First-principles data

* AgScP2S6 (monolayer, CuInP2S6-type), polarization up, relaxed from polar initial positions: HSE06 on r2SCAN+rVV10 geometries (remark: not checked against measurements; it has no polar well) valence-band maximum (VBM) at K vs. vacuum above the slab -6.852 eV, conduction band minimum at K relative to the top vacuum level -3.790 eV
* bilayer MoSSe with the Se–Se interface (S–Mo–Se/Se–Mo–S) and AbA BcB stacking, compressive normal stress of 8 GPa across the layers, letters run bottom to top, capital letters denote anions: rev-vdW-DF2 (remark: not checked against measurements) E_VBM − E_vac (top side) -5.741 eV, CBM energy referenced to the top-surface vacuum level -4.839 eV
* ML TaOI2 (structure type: NbOI2), relaxed from a polar initial structure: HSE06 on r2SCAN+rVV10 geometries (remark: not checked against measurements; it has no polar well) valence band maximum relative to the vacuum above (at X) -5.651 eV, conduction band minimum at Y relative to the top vacuum level -3.834 eV
* single quintuple layer of AlInTe3 in the α-In2Se3 type with Te-Al-Te-In-Te atomic sheets from the bottom, top-tetrahedral reversed form strained to the lattice of the bottom-tetrahedral polar form: HSE06 on r2SCAN+rVV10 geometries (remark: not checked against measurements) VBM vs. upper vacuum level (at 0.36 of Γ→M) -5.043 eV, CBM with respect to the top-surface vacuum level (at 0.95 of the distance from Γ to M) -3.424 eV